Computed values

r2SCAN+rVV10 gives amorphous germanium-arsenic-selenium-sulfur (23 at.% Ge, 7 at.% As, 39 at.% Se and 31 at.% S) (remark: a learned potential made the glass) a mean Born charge (As) of 1.76 e, a mean Born charge (Ge) of 2.46 e, a mean Born charge (S) of -1.18 e and a mean Born charge (Se) of -0.81 e.
r2SCAN+rVV10 gives a-Ta20.6Ge7.4Ba2.8O69.2 (remark: a learned potential made the glass) a mean Born charge (Ba) of 2.88 e, a mean Born charge (Ge) of 3.81 e, a mean Born charge (O) of -2.31 e and a mean Born charge (Ta) of 5.95 e.
r2SCAN+rVV10 predicts that amorphous germanium-selenium (35 at.% Ge and 65 at.% Se) (remark: a learned potential made the glass; this method failed its lab check; its conductivities tend to be low) has a Allen-Feldman thermal conductivity (600 K) of 0.160 W/(m K).
r2SCAN predicts that amorphous cobalt-tantalum-boron alloy (75 at.% Co, 5 at.% Ta and 20 at.% B) (remark: a learned potential made the glass) has a harmonic heat capacity (500 K) of 0.425 J/(g K) and a harmonic heat capacity (600 K) of 0.432 J/(g K).
r2SCAN+rVV10 predicts that a-Al21.2Ti11Sc5.7O62.2 (remark: a learned potential made the glass) has a mean Born charge (Al) of 3.01 e, a mean Born charge (O) of -2.15 e, a mean Born charge (Sc) of 3.74 e and a mean Born charge (Ti) of 4.44 e.
r2SCAN+rVV10 gives amorphous germanium-silicon-selenium (29 at.% Ge, 32 at.% Si and 39 at.% Se) (remark: a learned potential made the glass) a harmonic heat capacity (500 K) of 0.393 J/(g K) and a harmonic heat capacity (600 K) of 0.398 J/(g K).
r2SCAN+rVV10 gives amorphous antimony-phosphorus-selenium (40 at.% Sb, 9 at.% P and 51 at.% Se) (remark: a learned potential made the glass) a density of 5.09 g/cm³.
r2SCAN+rVV10 predicts that amorphous germanium-arsenic-antimony-tellurium (24 at.% Ge, 10 at.% As, 8 at.% Sb and 58 at.% Te) (remark: a learned potential made the glass; this method failed its lab check; its conductivities tend to be low) has a Allen-Feldman thermal conductivity at 300 K of 0.138 W/(m K) and a thermal diffusivity at 300 K of 0.114 mm²/s.